DFT results

bare molybdenum(110), reaction NMe3 → C3H8N* + H* (by C-H scission; NMe3 = trimethylamine), 1.12 nm² periodic slab model / rev-vdW-DF2//r2SCAN+rVV10 (remark: r2SCAN+rVV10 missed its lab check on barriers) / activation energy from the adsorbed state 0.58 eV / TS energy relative to separated reactants -0.59 eV
amorphous SiO2 with an OH coverage of 4.1 nm⁻², etch step (*O)2SiF2 + H2O(g) → (*O)SiF2(OH) + *OH (H2O breaking the Si-O back bond), starting geometry around one Si atom: Si-F bonds of 1.58 and 1.58 Å, Si-O bonds of 1.59 and 1.61 Å, in a cell of 1.45 nm² / rev-vdW-DF2//r2SCAN+rVV10 (remark: r2SCAN+rVV10 missed its lab check on barriers; one patch of a glass that a learned potential made; one site of one small amorphous model; the reference surface relaxed to a lower form; the surface is metastable, as it has a lower form) / activation barrier relative to the adsorbed state 0.93 eV / TS energy relative to separated reactants 0.58 eV / Ea,rev 0.79 eV / largest cumulative energy rise between any state and a later one on the reaction pathway 0.93 eV